Calculated properties

With optB88-vdW//rev-vdW-DF2, we obtain for Mo(cyclo[C(CHCH3)CHCHCHCHCH])(PhEt) adsorbed on Mo(321) (PhEt: ethylbenzene) (remark: the same calculation in rev-vdW-DF2 missed its lab check; close to its periodic image, so may depend on the cell's size) a formation energy (against Mo(s), CH4(g) and H2(g)) of 10.81 eV.